* hcp Ti: optB88-vdW (remark: without LO-TO splitting) highest Γ-point phonon frequency 193 cm-1
* CaPt2GaSi [P4/nmm, tetragonal]: MACE-MPA-0 (machine-learned potential) average volume per atom 18.4 Å^3/atom
* C14H8CuAs6O2 [P-1, triclinic], at 3 GPa: r2SCAN+D3(BJ) ρ 3.303 g cm⁻³, mean nearest-neighbor separation 1.333 Å, average distance from the As site to its first coordination shell 1.836 Å
* CsTlLi2Br4 [I-42m, tetragonal]: SOGGA compression modulus 15 GPa
* Ta4SnC2As [P-6m2, hexagonal], +2.4% biaxial strain in the (0001) plane, other dimensions held: r2SCAN mean nearest-neighbor separation 2.388 Å, shortest As nearest-neighbour distance 2.688 Å, maximum first-shell bond length around arsenic 2.688 Å
* C2H8FN4O4P [Cc, monoclinic]: DD-RSH-CAM computed energy gap 9.63 eV
* CoNi2In [P4/mmm]: PBEsol ΔE_f 0.06 eV atom⁻¹
* CuGa2Te4 [P-42m, tetragonal]: r2SCAN mean density of states in a window of roughly ±0.2 eV centred on E_F 0.492 states/eV per atom
* C14H22CuN4 [P-1, triclinic]: LDA (remark: doubtful) m_e* 5.17 m_e
* MgPbSSe [P-6m2, hexagonal], +1.6% biaxial strain in the (0001) plane: SCAN energy relative to the unstrained structure 4.132 meV atom⁻¹, mean biaxial stress (tension positive) 1.770 GPa
* Fe2S3 [P-31c, trigonal]: BLYP (remark: doubtful: the result may owe much to the strain of another method's geometry) magnetic moment 0.36 μB per atom
* K2MoOCl5 [I4mm], -3% uniaxial strain along [100], other dimensions held: revTPSS maximum local spin moment 0.000 μ_B